{"formula": "(001) rutile HfO2 surface", "case": "slab thickness = 6.4 Å", "xc": "DFT-PBEsol", "CBM depth below vacuum [eV]": 2.25, "experiment": "HfO2 (phase not stated): electron affinity 2.5 eV"}
{"formula": "CaCo2As2", "case": "(101) thin film, approximately 11 Å thick, indexed in the ordered unit cell, with Sb on the outermost As sites", "xc": "DFT-PBEsol", "E_vac − E_F [eV]": 4.49}
{"formula": "Janus SnSSe", "sg": "P3m1, No. 156", "case": "nanosheet, thickness 1 layer", "xc": "HSE06@PBE", "remark": "doubtful", "ionization potential (IP) [eV]": 6.77}
{"formula": "(100) ZrGeO4 surface", "sg": "C2/m, No. 12", "case": "slab thickness = 16.9 Å", "xc": "HSE06@PBE", "ionization potential (IP) [eV]": 8.07}
{"formula": "CoFe", "case": "(110) thin film, ≈10 Å thick, Fe → Pt substitution at the outermost Fe sites", "xc": "DFT-PBEsol", "mean density of states in a window of roughly ±0.2 eV centred on E_F [states/eV per atom]": 0.906, "spin polarization near E_F [%]": -60.08, "maximum local spin moment [μB]": 2.755}
{"formula": "AlP", "case": "(110) thin film, ≈10 Å thick, P → Sb substitution at the outermost P sites", "xc": "DFT-PBE", "E_vac − E_F [eV]": 4.31}
{"formula": "SnGeSi10", "sg": "Cm, No. 8", "case": "Ge_i (q = 0), vs. pure elements, 36 atoms/cell", "xc": "DFT-PBE", "remark": "doubtful: it includes the strain energy of another functional's geometry", "energy of formation [eV]": 3.36}
{"formula": "MnNi2Ge2", "sg": "Cmcm", "xc": "DFT (LDA)", "remark": "doubtful", "mean density of states in a window of roughly ±0.2 eV centred on E_F [states/eV per atom]": 1.417}
{"formula": "Ge5Si7", "sg": "Cm, No. 8", "case": "Al_Si (site 2 of 7), with 14.3% aluminum", "xc": "DFT-PBEsol", "calculated gap between the highest occupied and lowest unoccupied levels [eV]": 0.000}
{"formula": "MoPt2Si3", "sg": "Pmc2_1, No. 26", "case": "Zn_Si (next to 2 Mo, 4 Pt and 2 Si), substituted fraction x = 1/12", "xc": "DFT-PBEsol", "mean density of states in a window of roughly ±0.4 eV centred on E_F [states/eV per atom]": 0.222}
{"formula": "(11-20) hcp Ni surface", "case": "slab thickness = 5.0 Å", "xc": "DFT-PBE", "remark": "doubtful", "mean density of states in a window of roughly ±0.2 eV centred on E_F [states/eV per atom]": 1.976}
{"formula": "WSSe", "sg": "R3m, No. 160", "case": "nanosheet, thickness 1 layer", "xc": "PBEsol+D3(BJ)-ATM", "remark": "doubtful", "CBM depth below vacuum [eV]": 3.28}